Simulation summary

Q: What does rVV10 give for Pt substituting for Ni (site 1 of 2) in Ni6CuGe [P-6m2] (1 in 18) (remark: doubtful: it includes the strain energy of another functional's geometry)?
A: The substitution energy E_sub is 0.00 eV.

Q: What does HSE06 give for Pt(Ag) (next to 12 Ag) in cubic AuAg7 [Fm-3m] (on 1 of 28 sublattice sites)?
A: The substitution energy E_sub is -0.06 eV.

Q: What does PBEsol give for Te(Ni) in rhombohedral nickel oxide (NiO) [R-3m] (on 1 of 14 sublattice sites)?
A: The substitution energy E_sub is 3.14 eV.

Task: estimate the HSE06 result for W(Ti) in cubic Ti6PdSn [Pm-3] (on 1 of 24 sublattice sites) (remark: doubtful: it includes the strain energy of another functional's geometry).
Answer: substitution energy E_sub 0.60 eV

Task: estimate the r2SCAN result for C(As) (site 5 of 5) in orthorhombic In8PAs7 [Pmm2] (on 1 of 14 sublattice sites).
Answer: substitution energy E_sub 3.46 eV

Task: estimate the PBEsol result for V substituting for Hf in Ba2HfTe4 [P21/m] (1 in 4).
Answer: substitution energy E_sub 1.70 eV

Task: estimate the PBEsol result for Br substituting for Cl in GdOCl [P4/nmm] (1 in 8).
Answer: substitution energy E_sub 0.51 eV

Q: What does PBEsol give for Ir(As) in orthorhombic Cu3AsS4 (on 1 of 4 sublattice sites)?
A: The substitution energy E_sub is 0.32 eV.